Compound, System, Method, Remark, Binding energy Eb of the germanium 3d5/2 level with respect to the vacuum level of the surface without adsorbates (calibrated to one measured line) [eV], Ge 3d5/2 binding energy shift relative to the substrate peak [eV]
pristine p(2×2)-reconstructed Ge(100) with buckled dimers, "surface Ge atom (bonded to 3 Ge, and to C of the adsorbate; 0.6 Å below the adsorbate-free surface's top heavy atom) beside intact adsorbed pyrrole, coverage = 0.78/nm2", HSE06 ΔSCF on r2SCAN+rVV10 geometries, a 3p hole stands in for the 3d one, 34.16, 0.33